Simulation summary

LiAl₂TaO₆ [Pnnm] | DFT-LDA | directionally averaged hole effective mass (harmonic mean): 1.663 mₑ
K₂RhO₂F [P3̄m1] | r2SCAN+rVV10 (remark: doubtful: it includes the strain energy of another functional's geometry) | ΔHf: -1.86 eV per atom
CsMgAgSe₂ [Cmme] | HSEsol | calculated minimum vertical band gap: 2.970 eV
VMoSi4 [C2/m] | GGA-PBEsol | cell volume per atom: 12.9 A^3/atom